When Sb substituting for Cd in CdZn4SeTe4 (Cm) (1 in 5) is calculated with LDA, the total spin magnetic moment of the cell is 0.976 Bohr magnetons and the maximum spin magnetic moment on a single atom is 0.619 Bohr magnetons.
When rhodium replacing hafnium in monoclinic HfO2 (1 in 8) is calculated with MS0, the total spin magnetic moment of the cell is 1 Bohr magnetons and the maximum spin magnetic moment on a single atom is 0.642 Bohr magnetons.